DFT results

Within HSE06, Hf3Ni4Bi2Sb2 in I-42m is found to have a theoretical least direct gap of 1.24 eV, a theoretical band gap with spin-orbit coupling of 0.54 eV and a theoretical least direct gap with spin-orbit coupling of 1.19 eV.

rhombohedral MnP2S6 in R3 was studied in HSE06, where its theoretical least direct gap equals 1.26 eV.

monoclinic Al13In3S21 in Cm was studied in HSE06, where its theoretical least direct gap equals 3.78 eV and its theoretical band gap with spin-orbit coupling equals 3.73 eV.

CoMnTe2 in P-4m2 was studied in HSE06, where its theoretical least direct gap equals 0.85 eV.

monoclinic C2CdHgO6 in C2/c was studied in HSE06, where its theoretical least direct gap equals 3.51 eV, its theoretical band gap with spin-orbit coupling equals 3.18 eV and its theoretical least direct gap with spin-orbit coupling equals 3.49 eV.

rhombohedral MgO6Ti2V in R3 was studied in HSE06, where its theoretical least direct gap equals 1.65 eV.

Within HSE06, orthorhombic Li2IBr·2H2O in Pmm2 is found to have a theoretical least direct gap of 5.00 eV, a theoretical band gap with spin-orbit coupling of 4.79 eV and a theoretical least direct gap with spin-orbit coupling of 4.79 eV.

BaLa2Fe2O7 in I4/mmm was studied in HSE06, where its theoretical least direct gap equals 3.82 eV.